Computed values

Q: What does r²SCAN give for PtCuGa4 in P4/mmm, no. 123?
A: The total DOS at the Fermi energy calculated with SOC is 0.33 per eV per atom.